When a Ca_Zn center in scheelite-type ZnCaF4 (growth conditions giving the lowest defect formation energy) is calculated with r2SCAN with HSE06 band edges, the formation energy with Fermi level at valence band top (charge +1) is -1.26 eV and the formation energy with Fermi level at valence band top (charge 0) is 0.48 eV.
When a V_Sc center in ScSr3P3 (#14) (growth conditions giving the lowest defect formation energy) is calculated with r2SCAN+rVV10 with HSE06 band edges (remark: further charges may be stable), the formation energy with Fermi level at valence band top (charge +3) is -0.01 eV, the formation energy with Fermi level at valence band top (charge +2) is 1.02 eV, the formation energy with Fermi level at valence band top (charge +1) is 1.84 eV, the formation energy with Fermi level at valence band top (charge 0) is 3.33 eV, the formation energy with Fermi level at valence band top (charge -1) is 4.58 eV and the formation energy with Fermi level at valence band top (charge -2) is 5.78 eV.
We ran r2SCAN with HSE06 band edges on an O_As center in sperrylite (platinum diarsenide) (growth conditions giving the lowest defect formation energy) (remark: further charges may be stable) and found that its formation energy with Fermi level at valence band top (charge +1) is 1.02 eV and its formation energy with Fermi level at valence band top (charge 0) is 1.62 eV.
When a C_O center in In2O5P (#2) (2i site at (0.21, 0.18, 0.71), under the growth conditions most favorable for the defect) is calculated with r2SCAN with HSE06 band edges, the formation energy with Fermi level at valence band top (charge -1) is 5.81 eV and the formation energy with Fermi level at valence band top (charge -2) is 8.15 eV.
When a Li_Ca center in CaGe2O5 (#55) (growth conditions giving the lowest defect formation energy) is calculated with r2SCAN with HSE06 band edges (remark: further charges may be stable), the formation energy with Fermi level at valence band top (charge +1) is 2.67 eV, the formation energy with Fermi level at valence band top (charge 0) is 2.02 eV and the formation energy with Fermi level at valence band top (charge -1) is 3.66 eV.
When a H_i center in Aurivillius-phase W2Bi2O9 (#60) (growth conditions giving the lowest defect formation energy) is calculated with r2SCAN with HSE06 band edges, the formation energy with Fermi level at valence band top (charge +1) is -1.91 eV and the formation energy with Fermi level at valence band top (charge -1) is 4.66 eV.
We ran r2SCAN with HSE06 band edges on a Tb_Hf center in Hf2ON2 (#1) (1a site at x = 0.3, y = 0.04, z = 0.75, growth conditions giving the lowest defect formation energy) (remark: further charges may be stable) and found that its formation energy with Fermi level at valence band top (charge 0) is 2.53 eV and its formation energy with Fermi level at valence band top (charge -1) is 2.94 eV.
We ran r2SCAN+rVV10 with HSE06 band edges on a Si_Al center in ordered Ga0.25Al0.75Sb (#215) (growth conditions giving the lowest defect formation energy) and found that its formation energy with Fermi level at valence band top (charge +1) is 0.06 eV, its formation energy with Fermi level at valence band top (charge 0) is 1.17 eV and its formation energy with Fermi level at valence band top (charge -1) is 2.94 eV.
When a Cl_O center in BeSeO3·H2O (#19) (4a site at x = 0.23, y = 0.42, z = 0.14, growth conditions giving the lowest defect formation energy) is calculated with r2SCAN with HSE06 band edges (remark: further charges may be stable), the formation energy with Fermi level at valence band top (charge +1) is -0.61 eV, the formation energy with Fermi level at valence band top (charge 0) is 3.07 eV and the formation energy with Fermi level at valence band top (charge -1) is 6.58 eV.
We ran r2SCAN with HSE06 band edges on Mg at the Sm position in Sm2CoScO6 (P2_1/c) (in the growth regime where the defect forms most readily) (remark: further charges may be stable) and found that its formation energy with Fermi level at valence band top (charge +1) is 2.96 eV, its formation energy with Fermi level at valence band top (charge 0) is 2.58 eV and its formation energy with Fermi level at valence band top (charge -1) is 3.26 eV.
We ran r2SCAN+rVV10 with HSE06 band edges on interstitial H in orthorhombic SiP2 (Pbam) (in the growth that favours it most) and found that its formation energy with Fermi level at valence band top (charge +1) is 0.20 eV, its formation energy with Fermi level at valence band top (charge 0) is 1.69 eV and its formation energy with Fermi level at valence band top (charge -1) is 2.98 eV.
When a N_O center in C8H8O2 (#14) (4e site (0.24, 0.72, 0.47), in equilibrium with the decomposition products of the host) is calculated with r2SCAN+rVV10 with HSE06 band edges, the formation energy with Fermi level at valence band top (charge +1) is 2.70 eV, the formation energy with Fermi level at valence band top (charge 0) is 1.98 eV and the formation energy with Fermi level at valence band top (charge -1) is 4.04 eV.